Within HSE06, (NH4)2ZnF4 in P21/c is found to have a calculated VBM–CBM gap of 6.7 eV.
Within r²SCAN, YSc2Ag in Immm is found to have a calculated VBM–CBM gap of 0.0 eV.
Within HSE06, PuPbK2Se4 in P2/m is found to have a calculated VBM–CBM gap of 0.7 eV.
Within HSE06, SnCaK2Se4 in I-42m is found to have a calculated VBM–CBM gap of 2.9 eV.
GaNiIO6 in P-31c was studied in r²SCAN, where its calculated VBM–CBM gap equals 2.1 eV.
RbReO4 in I41/a was studied in HSE06, where its calculated VBM–CBM gap equals 5.8 eV.
Within HSE06, La2OSeF2 in P63/m is found to have a calculated VBM–CBM gap of 3.6 eV.
Within HSE06, NbScBa2S6 in R-3m is found to have a calculated VBM–CBM gap of 0.6 eV.
Within HSE06, V2O3F3 in C2 is found to have a calculated VBM–CBM gap of 2.8 eV.
TaU3Tl2O12 in P-1 was studied in HSE06, where its calculated VBM–CBM gap equals 2.9 eV.
Within HSE06, SnUTl2S4 in P2/m is found to have a calculated VBM–CBM gap of 1.3 eV.
C4H6N3NaO6 in P21/c was studied in HSE06, where its calculated VBM–CBM gap equals 5.2 eV.